monoclinic SnKFI2 [P2_1/m] by r2SCAN+D3(BJ) => shortest I nearest-neighbour distance 3.141 Å, longest center-to-vertex distance in the I coordination polyhedron 3.185 Å
orthorhombic SrBaSi4 [C222_1] by DFT-PBEsol => cell volume per atom 23.7 Å³/atom